Simulation summary

r2SCAN+rVV10 run on BaAg2Se2 in Pnma finished: mean Bader charge on silver atoms = 0.21 e, mean Bader charge on barium atoms = 1.45 e, mean Bader charge on selenium atoms = -0.93 e
r2SCAN run on LuScO3 in P63cm finished: incompressibility = 168 GPa
r2SCAN+rVV10 run on In3GaBi4 in P-43m finished: incompressibility = 23 GPa
r2SCAN+rVV10 run on Cu2TiF8 in C2/m finished: electron band mass = 48.00 m0